[transition-state theory on PBEsol] Ni/Ni(2 ML)/Cu(111) (single adatom, pseudomorphic film) (remark: not checked against measurements; the added element's arrangement is assumed; only a scale, as the barrier is under 3 kT): rate per path of hopping in the easiest direction (100 °C) = 2.2e+11 s⁻¹, rate per path of hopping in the easiest direction (250 °C) = 4.5e+11 s⁻¹, rate per path of hopping in the easiest direction (400 °C) = 6.7e+11 s⁻¹
[HSE06 ΔSCF on r2SCAN+rVV10 geometries] am-SiO2 with a surface concentration of 4.1 Si-CH3 moieties per nm², surface O atom (bonded to 2 Si; 2.8 Å below the adsorbate-free surface's top heavy atom) beside reacted Cl2 (split into CH3Cl (with CH3 from the slab, with no bond to the surface) and Cl (on Si)), adsorbed at a surface density of 0.69 × 10¹⁴ per cm² (remark: its lab check passed, but had no case like this; one small patch, and a learned potential made the glass; other products may be lower): core-level O 1s binding energy (from the vacuum level of the adsorbate-free surface, calibrated to one measured line) = 537.32 eV, core-level O 1s binding-energy shift (relative to the substrate's own line) = 0.04 eV
[r2SCAN+rVV10] free-standing Hf0.5Zr0.5O2 slab (parent phase: polar orthorhombic Pca21, orientation: (011), cation layers: 8), polar axis c, Hf and Zr in alternate planes, with 1 × (3 O replaced by 2 N) on each face per 37 Å² cell (remark: not checked against measurements): polar displacement in the film's middle as a share of the bulk's (along the bulk's direction) = 49 %, polar displacement of the cations relative to the anions in the film's middle (in-plane magnitude) = 0.189 Å, polar displacement of the cations relative to the anions in the film's middle (toward the positive face) = 0.020 Å
[RPBE//rev-vdW-DF2] adsorbed SiCl on Mo(110) with preadsorbed Si at 14.3 atoms/nm², in-plane cell area 1.12 nm² (remark: the same calculation in rev-vdW-DF2 missed its lab check on clean surfaces; an adsorbed state may be short-lived): change in adsorption energy from the clean surface (positive if weaker) = 1.25 eV
[r²SCAN] hcp elemental ruthenium, migration of the Sn_Ru–V_Ru pair, path: the lowest for long-range travel: migration barrier = 2.60 eV
[harmonic transition-state theory on r2SCAN+rVV10//rev-vdW-DF2] the reaction Cu(CH3NC(CH3)NCH2)* → Cu* + CH3NC(CH3)NCH2* on Al-terminated θ-CuAl2(001) (remark: the same calculation in rev-vdW-DF2 missed its lab check on barriers; the surface itself rearranges; no saddle, as the path falls straight to the products): log10 of the backward rate constant in s⁻¹ (300 °C, per site at unit coverages) = 6.1
[PBEsol] TiO2 in the rutile structure with Ti partially replaced by Al and Ta (1 and 1, respectively, in 8 formula units), most stable candidate in the search, (101) layer of P1 symmetry locked in plane to the RuO2 lattice, rutile prototype axes (remark: not checked against measurements; for one orientation of the dopants; undoped rutile TiO2 comes out much too soft; includes local shifts around the defects): mean polar displacement of Ti along a = 0.024 Å, mean polar displacement of Ti along b = 0.023 Å, mean polar displacement of Ti along c = 0.036 Å, ionic polarization from formal charges = 7.9 μC/cm²
[HSE06] zinc-blende AlP (F-43m), interstitial Cu (remark: a lower state may be missing; this method missed its lab check): highest stable charge = 1 e, lowest stable charge = 0.00 e
[rev-vdW-DF2] reaction Ta(CH3)3Cl2(g) + 4 [Al(CH3)2Cl]2(g) → Al3Ta(s) + 5 Al(CH3)Cl2(g) + 14 CH3(g) (remark: this method missed its lab check, putting depositions too far uphill): electronic reaction energy = 28.60 eV, reaction free energy with each gas at 1 bar (200 °C) = 17.33 eV, reaction free energy with each gas at 1 bar (300 °C) = 15.30 eV, reaction free energy with each gas at 1 bar (400 °C) = 13.29 eV
[HSE06] monoclinic hafnium(IV) oxide (P2_1/c), Mo_i center, charge +3, spin 1/2, about C1 symmetry, nucleus: Hf with 7 O at 2.04 to 2.25 Å, 3.87 Å from the atom with the most spin: net spin on the atom (in its Voronoi cell) = 0.003 electrons, net d spin on the atom (in its PAW sphere) = 0.002 electrons
[TASK on r2SCAN geometries] InP (F-43m) with Ge on 3.12% of the P sites (6.1×10²⁰ cm⁻³), periodic array of neutral dopants, at the undoped r2SCAN+rVV10 lattice, no spin-orbit coupling (remark: not checked against measurements): dopant scattering potential for holes (rms matrix element times cell volume, between states 0.53 Å⁻¹ apart and 0.23 eV from the band edge) = 140 eV Å³
[HSE06 on r2SCAN geometries] amorphous In-Ga-Zn oxide (In:Ga:Zn = 1:1:4), O atom (bonded to 1 In, 1 Ga and 2 Zn; 3.93 Å from the defect) at interstitial H (charge +1; as a hydroxyl; nearest metals Zn at 2.4 Å, Ga at 2.5 Å, Zn at 2.7 Å, Zn at 2.7 Å and Zn at 2.7 Å) (remark: such values missed their lab check; a learned potential made the glass; includes a lasting rearrangement of the glass): quadrupole coupling C_Q of ¹⁷O = 3.75 MHz
[HSE06] wurtzite GaN with Mg on 33.3% of the cation sites and Nb on 16.7% of the cation sites, stress-free, one quasi-random Ga24Mg16Nb8N48 cell, single domain (remark: the same calculation in r2SCAN+rVV10 missed its lab check): piezoelectric constant d33 = 11.6 pm/V, piezoelectric constant d31 = -3.9 pm/V, piezoelectric constant d15 = -2.3 pm/V, piezoelectric constant d33,f of a clamped film (along c) = 7.89 pm/V
[ωB97X-D3(BJ)] gaseous GaH3(py)⁺, doublet, cation of: trihydrido(pyridine)gallium: highest Hirshfeld spin population on one lone H on the central Ga = 0.33, Hirshfeld spin population on the pyridine ligand = 0.02
[HSE06] diamond cubic elemental silicon, K_i center, q = +1: distance from K to Si (the 4 nearest Si) = 2.56 Å, stretching force constant between K and Si (the 4 nearest Si) = 6.6 eV/Å², distance from K to Si (the 5th to 10th nearest Si) = 2.82 Å, stretching force constant between K and Si (the 5th to 10th nearest Si) = 3.6 eV/Å²
[PBE0-D3(BJ)//ωB97X-D3(BJ)] the gas-phase dissociative ionization e⁻ + SiHMe(OEt)2 → SiH(OEt)2⁺ + CH3 + 2 e⁻ (remark: not checked against measurements): thermochemical threshold energy at 0 K = 10.13 eV